First-principles data

Q: What does DFT-PBE give for O₆Sr₂TiZr [P4/mmm, No. 123] (remark: doubtful)?
A: The hole effective mass (harmonic mean over directions) is 1.319 m0.